Formula & Symmetry & System & Functional & Remark & Result & measured \\
\hline
SnGeSb4S8 & Cm & - & DFT-LDA & - & average volume per atom 22 Å3/atom & - \\
MgO & Fm-3m & (110) surface, 10.4 Å film & r²SCAN & - & electron affinity 2.1 eV & MgO (Fm-3m): electron affinity = 1 eV \\
Al6P2As3Sb & Cm & - & GGA-PBE & - & longitudinal wave velocity of the polycrystalline aggregate 5.960 km/s; S-wave velocity of the polycrystalline material 3.385 km/s; Debye temperature from elastic constants 390.9 K & - \\
Ga4Al3As7 & R3m & Si substituting for Al (site 2 of 3), 1 in 9 & r²SCAN & - & unit-cell edge length a 4.018 angstrom; lattice parameter c 68.60 angstrom; mean dopant–neighbour distance over the 4 closest atoms 2.406 angstrom; relative change in volume per atom 0.034 % & - \\
wurtzite zinc oxide & P63mc & neutral native O interstitial, 36-atom cell & GGA-PBEsol & - & max. displacement of host atoms 0.728 angstrom & - \\
MgZnSiGeO6 & R3 & - & GGA-PBE & - & unit-cell edge length a 4.910 angstrom; lattice parameter c 13.90 angstrom & - \\
rock-salt cesium fluoride & - & (110) slab, 6.3 Å film & GGA-PBE & doubtful: it includes the strain energy of another functional's geometry & surface energy γ 0.3 J/m^2 & - \\
GeS & - & neutral S vacancy in a sheet, 32-atom cell, Ge-rich & SCAN & doubtful: it includes the strain energy of another functional's geometry & formation energy E_f 1.9 eV & - \\
TiMo2RuN2 & Imm2 & (100) slab, 6.3 Å film & r²SCAN+rVV10 & - & WF 4.1 eV & - \\
c-sodium thiophosphate & - & (001) slab, 17.3 Å film & PBE+D3(BJ) & doubtful: it includes the strain energy of another functional's geometry & surface energy γ 0.5 J/m^2 & - \\
Mo3C2P & R32 & neutral Mo vacancy, 24-atom cell, from the pure elements & GGA-PBEsol & doubtful: it includes the strain energy of another functional's geometry & formation energy E_f 4.5 eV & - \\
aluminum nitride & F-43m & (110) slab, 6.2 Å film & CHGNet 0.3.0 (machine-learned potential) & - & surface energy γ 1.7 J/m^2 & - \\
Cd5ZnSeTe5 & P3m1 & Br incorporated on the Te sublattice (site 4 of 5), 1 in 15 & r²SCAN & - & theoretical E_LUMO − E_HOMO 0.000 eV & - \\
tungsten & Im-3m & - & RPBE & - & density of states N(E) averaged over approximately E_F ± 0.2 eV 0.444 states/eV per atom; average electron speed at the Fermi level 8.026 10⁵ m/s & - \\
cesium tetrafluorobromate & Immm & neutral missing Cs atom, 24-atom cell & GGA-PBE & - & theoretical widest gap in the density of states around E_F 3.469 eV; theoretical E_LUMO − E_HOMO 0.000 eV & - \\
Al3N2As & Imm2 & (100) surface, 8.2 Å film & GGA-PBE & - & average distance from each atom to its closest neighbor 1.969 angstrom; vertical distance between the film's topmost and bottommost nuclei 8.029 angstrom; minimum nearest-neighbour distance 1.815 angstrom & - \\